DFT results

According to r2SCAN+rVV10, Ac3GeSe2 (Immm) has an average Bader charge of Ac of 1.73 e, an average Bader charge of Ge of -2.13 e and an average Bader charge of Se of -1.53 e.
According to r2SCAN, Sr2Ir5B4 (Fmmm) has a number of electrons in occupied 5d states per Ir atom of 8.0, a band center ε_5d − E_F of occupied Ir states of -3.20 eV, a number of electrons in occupied 2p states per B atom of 2.6 and a band center ε_2p − E_F of occupied B states of -4.15 eV.